Computed values

r2SCAN predicts that TaWCN in Pmm2 has a modulus of rigidity of 277 GPa and an elastic modulus of 669 GPa. r2SCAN gives Ni7CuGe2Si2 in #189 a modulus of rigidity of 44 GPa and an elastic modulus of 121 GPa.